{"formula": "Mg0.625Cr0.375S", "sg": "Fm-3m", "case": "configurationally random alloy", "xc": "r2SCAN meta-GGA", "average Mg–S nearest-neighbor distance [Å]": 2.59, "average Cr–S nearest-neighbor distance [Å]": 2.57}
{"formula": "CuIn0.375Ga0.625Se2", "sg": "I-42d", "case": "configurationally random alloy", "xc": "r2SCAN meta-GGA", "average In–Se nearest-neighbor distance [Å]": 2.60, "average Ga–Se nearest-neighbor distance [Å]": 2.44}
{"formula": "Zn0.625Mg0.375GeO3", "sg": "R-3", "case": "configurationally random alloy", "xc": "r2SCAN meta-GGA", "average Zn–O nearest-neighbor distance [Å]": 2.14, "average Mg–O nearest-neighbor distance [Å]": 2.11}
{"formula": "LaSb0.756P0.244", "sg": "Fm-3m", "case": "configurationally random alloy", "xc": "r2SCAN+rVV10", "average La–Sb nearest-neighbor distance [Å]": 3.24, "average La–P nearest-neighbor distance [Å]": 3.11}
{"formula": "Gd0.875Y0.125VO4", "sg": "I41/amd", "case": "configurationally random alloy", "xc": "r2SCAN meta-GGA", "average Gd–O nearest-neighbor distance [Å]": 2.40, "average Y–O nearest-neighbor distance [Å]": 2.38}
{"formula": "Al0.923B0.077P", "sg": "F-43m", "case": "random alloy", "xc": "r2SCAN meta-GGA", "average Al–P nearest-neighbor distance [Å]": 2.37, "average B–P nearest-neighbor distance [Å]": 2.07}
{"formula": "Cr0.25Zr0.75B2", "sg": "P6/mmm", "case": "configurationally random alloy", "xc": "r2SCAN meta-GGA", "average Cr–B nearest-neighbor distance [Å]": 2.48, "average Zr–B nearest-neighbor distance [Å]": 2.52}
{"formula": "ZrTe0.75S2.25", "sg": "P21/m", "case": "configurationally random alloy", "xc": "r2SCAN+rVV10", "average Zr–Te nearest-neighbor distance [Å]": 2.91, "average Zr–S nearest-neighbor distance [Å]": 2.72, "⟨d_NN(Te–Te)⟩ [Å]": 2.69, "average Te–S nearest-neighbor distance [Å]": 2.42, "⟨d_NN(S–S)⟩ [Å]": 2.08}
{"formula": "Cu2Zn0.25Co0.75GeS4", "sg": "I-42m", "case": "random alloy", "xc": "r2SCAN meta-GGA", "average Zn–S nearest-neighbor distance [Å]": 2.34, "average Co–S nearest-neighbor distance [Å]": 2.29}
{"formula": "Ge0.933Zn0.067Te", "sg": "R3m", "case": "configurationally random alloy", "xc": "r2SCAN+rVV10", "average Ge–Te nearest-neighbor distance [Å]": 2.81, "average Zn–Te nearest-neighbor distance [Å]": 2.62}
{"formula": "Sr3Al2Sn1.5Si0.5", "sg": "Immm", "case": "configurationally random alloy", "xc": "r2SCAN meta-GGA", "average Al–Sn nearest-neighbor distance [Å]": 2.72, "average Al–Si nearest-neighbor distance [Å]": 2.53}
{"formula": "Ta2.25Ru0.75N5", "sg": "Cmcm", "case": "configurationally random alloy", "xc": "r2SCAN meta-GGA", "average Ta–N nearest-neighbor distance [Å]": 2.09, "average Ru–N nearest-neighbor distance [Å]": 2.07}
{"formula": "W0.75Au0.25", "sg": "Im-3m", "case": "configurationally random alloy", "xc": "r2SCAN meta-GGA", "⟨d_NN(W–W)⟩ [Å]": 2.73, "average W–Au nearest-neighbor distance [Å]": 2.81, "⟨d_NN(Au–Au)⟩ [Å]": 2.81}
{"formula": "Y0.762Mg0.238NiSb", "sg": "F-43m", "case": "configurationally random alloy", "xc": "r2SCAN meta-GGA", "average Y–Ni nearest-neighbor distance [Å]": 2.74, "average Mg–Ni nearest-neighbor distance [Å]": 2.67}
{"formula": "Zn0.625Cu0.375O", "sg": "P63mc", "case": "configurationally random alloy", "xc": "r2SCAN meta-GGA", "average Zn–O nearest-neighbor distance [Å]": 1.97, "average Cu–O nearest-neighbor distance [Å]": 1.96}
{"formula": "Hg0.371Zn0.629Se", "sg": "F-43m", "case": "configurationally random alloy", "xc": "r2SCAN+rVV10", "average Hg–Se nearest-neighbor distance [Å]": 2.64, "average Zn–Se nearest-neighbor distance [Å]": 2.45}